First-principles data

Pt7In3 in P-1, No. 2, Au incorporated on the Pt sublattice (site 1 of 4), on 1 of 21 sublattice sites; HSE06; density of states within about 0.4 eV of the Fermi energy 0.353 states/eV per atom
Ti2Ir3Rh3 in P-6m2, No. 187, neutral Ti-site vacancy (site 1 of 2), 24 atoms/cell; r2SCAN; density of states within about 0.4 eV of the Fermi energy 0.759 states/eV per atom
TiPd2Au4 in C2/m; PBEsol; density of states within about 0.4 eV of the Fermi energy 0.504 states/eV per atom
ScRu6P4 in P-6m2, No. 187, neutral Ru-on-P antisite defect (6-fold site), 33 atoms/cell; r2SCAN; density of states within about 0.4 eV of the Fermi energy 0.445 states/eV per atom
Nb4MoCN4 in P3m1, No. 156, neutral Nb-site vacancy (site 1 of 4), 40 atoms/cell; HSE06; density of states within about 0.4 eV of the Fermi energy 0.117 states/eV per atom
Cu2C3S3 in P-1, No. 2, Ru incorporated on the Cu sublattice (site 2 of 3), x_Ru = 12.5%; LDA; density of states within about 0.4 eV of the Fermi energy 0.308 states/eV per atom
Sc4Rh2CoZn in R-3m, No. 166, Ir incorporated on the Rh sublattice, on 1 of 8 sublattice sites; r2SCAN; density of states within about 0.4 eV of the Fermi energy 0.499 states/eV per atom
Ca5In in P4/mmm, Mg substituting for In, 1 in 4; PBEsol; density of states within about 0.4 eV of the Fermi energy 1.011 states/eV per atom
ZrTa4C3 in P6_3/mmc, No. 194, Sn incorporated on the Ta sublattice (6-fold site), x_Sn = 12.5%; r2SCAN+rVV10; density of states within about 0.4 eV of the Fermi energy 0.486 states/eV per atom
Ta8VN9 in Cc, middle pair; HSE06; density of states within about 0.4 eV of the Fermi energy 0.031 states/eV per atom
Ir2NiCu2Al5 in Amm2, No. 38; HSE06; density of states within about 0.4 eV of the Fermi energy 0.209 states/eV per atom
Ba3In2Sn3 in P2_1/m, No. 11; r2SCAN; density of states within about 0.4 eV of the Fermi energy 0.348 states/eV per atom
FeIrO4 in I4_1md, No. 109; HSE06; density of states within about 0.4 eV of the Fermi energy 0.016 states/eV per atom; maximum site-projected spin moment 1.792 μ_B
PtZn8 in I4/mmm; HSE06; density of states within about 0.4 eV of the Fermi energy 0.226 states/eV per atom
W2B in I4/mcm; PBEsol+SOC; density of states within about 0.4 eV of the Fermi energy 0.531 states/eV per atom
BaCu2Si in C2/m, No. 12; MS1; density of states within about 0.4 eV of the Fermi energy 0.391 states/eV per atom
WRuNi2 in P4/mmm, neutral H interstitial, 32-atom cell; HISS; density of states within about 0.4 eV of the Fermi energy 0.497 states/eV per atom
Ge2SnTe4 in P-1, No. 2, Bi incorporated on the Ge sublattice, on 1 of 10 sublattice sites; optB86b-vdW; density of states within about 0.4 eV of the Fermi energy 0.403 states/eV per atom
LaPd2Al3 in P6/mmm, No. 191; rMS-RPBEl; density of states within about 0.4 eV of the Fermi energy 0.484 states/eV per atom
Y5N in R-3m, P substituting for N, 1 in 4; MS-B86bl; density of states within about 0.4 eV of the Fermi energy 1.166 states/eV per atom
Sc4RuCu2Zn in R-3m, No. 166; PBEsol; density of states within about 0.4 eV of the Fermi energy 0.694 states/eV per atom
Ti4SnC2Se in P-6m2, No. 187; HSE06; density of states within about 0.4 eV of the Fermi energy 0.338 states/eV per atom
V6CoPd in Pm-3, No. 200, neutral Pd-site vacancy, 32 atoms/cell; PBEsol; density of states within about 0.4 eV of the Fermi energy 1.224 states/eV per atom
Ca3Pt4Zn7 in P-1, No. 2, La incorporated on the Ca sublattice (18-fold site), on 1 of 6 sublattice sites; r2SCAN+SOC; density of states within about 0.4 eV of the Fermi energy 0.378 states/eV per atom
Ta3Nb2W5 in P2/m, No. 10; OFR2; density of states within about 0.4 eV of the Fermi energy 0.793 states/eV per atom
TaNb3Sn8 in P422, No. 89; PBEsol; density of states within about 0.4 eV of the Fermi energy 0.596 states/eV per atom; Hill shear modulus 56.80 GPa; Hill-averaged Young's modulus 145.1 GPa; Γ-point frequency of the computational cell's topmost phonon branch 236.8 1/cm; mixing energy relative to TaSn2 and NbSn2 in the I4/mcm structure -0.946 meV atom⁻¹; Poisson's ratio from the Hill-averaged bulk and shear moduli 0.278
LaRhBN in P4/nmm, No. 129, Y incorporated on the La sublattice, on 1 of 8 sublattice sites; rev-vdW-DF2; density of states within about 0.4 eV of the Fermi energy 0.206 states/eV per atom
Y2NiGa in P4/mmm; PBEsol; density of states within about 0.4 eV of the Fermi energy 0.636 states/eV per atom
ZrPd14Au in P4/mmm, No. 123, neutral Pd-site vacancy (site 3 of 5), 32 atoms/cell; PBEsol; density of states within about 0.4 eV of the Fermi energy 1.225 states/eV per atom
Sr4AlGa5 in Amm2, No. 38; PBEsol; density of states within about 0.4 eV of the Fermi energy 0.617 states/eV per atom; Hill shear modulus 26.65 GPa; Hill-averaged Young's modulus 65.11 GPa; Γ-point frequency of the computational cell's topmost phonon branch 290.4 1/cm; Poisson's ratio from the Hill-averaged bulk and shear moduli 0.222; polycrystalline longitudinal sound velocity 4.114 km s⁻¹
AgCu2Al in P4mm, No. 99; MS-PBEl; density of states within about 0.4 eV of the Fermi energy 0.265 states/eV per atom
Cu2ZnSnSe3Te in Cm, P substituting for Te, 1 in 4; N12; density of states within about 0.4 eV of the Fermi energy 0.290 states/eV per atom